| Formula | Symmetry | Case | Theory | Remark | Result |
|---|---|---|---|---|---|
| Fe1 Mn1 V2(110) slab | P4/mmm | 4.0 Å film | DFT-r2SCAN | doubtful | electronic DOS in a window of about ±0.2 eV centered on the Fermi energy 0.908 states/eV per atom |
| ordered Ge0.25Si0.75(11-20) slab | P3m1 | 7.7 Å film, hydrogen-capped | DFT-PBEsol | - | electron affinity (EA) 3.23 eV |